Tb4Zr2N5 in C2/m was studied in DFT-r2SCAN, where its D$_{calc}$ equals 8.82 g cm⁻³, its decomposition energy ΔE$_d$ (compound minus competing phases) equals 42 meV/atom and its electronic density of states at the Fermi level N(E$_F$) equals 0.30 per eV per atom.
Within DFT-PBEsol, Pd$_2$Rb in Fd$\bar{3}$m is found to have a D$_{calc}$ of 8.11 g cm⁻³, a decomposition energy ΔE$_d$ (compound minus competing phases) of 129 meV/atom and an electronic density of states at the Fermi level N(E$_F$) of 0.64 per eV per atom.